Simulation summary

When Pd on Pd(100), at 370 K and 0.3 ML/s is calculated with PBE barriers and bonds in kinetic Monte Carlo, the log10 island density (cm^-2) is 13.06 and the uncoated seed fraction at a nominal thickness of 1 ML is 14.2 %.

When Cu on Pd(100) at −2% strain, at 284 K and 0.001 ML/s is calculated with PBE barriers and bonds in kinetic Monte Carlo, the log10 island density (cm^-2) is 12.88 and the uncoated seed fraction at a nominal thickness of 1 ML is 0.656 %.

When Al on Al(100) at −2% strain, at 270 K and 0.05 ML/s is calculated with PBE barriers and bonds in kinetic Monte Carlo, the log10 island density (cm^-2) is 12.87 and the uncoated seed fraction at a nominal thickness of 1 ML is 8.56 %.

We ran PBE barriers and bonds in kinetic Monte Carlo on homoepitaxial growth of Cu on Cu(100) at 380 K with a flux of 1.5 ML s⁻¹ and found that its log10 island density (cm^-2) is 12.73 and its uncoated seed fraction at a nominal thickness of 1 ML is 8.64 %.

We ran PBE barriers and bonds in kinetic Monte Carlo on Au grown on −2%-strained Pd(100) at 330 K and a deposition rate of 0.1 ML/s and found that its log10 island density (cm^-2) is 12.48 and its uncoated seed fraction at a nominal thickness of 1 ML is 3.04 %.

When Ag on Ag(100), at 390 K and 100 ML/s is calculated with PBE barriers and bonds in kinetic Monte Carlo, the log10 island density (cm^-2) is 12.72 and the uncoated seed fraction at a nominal thickness of 1 ML is 7.73 %.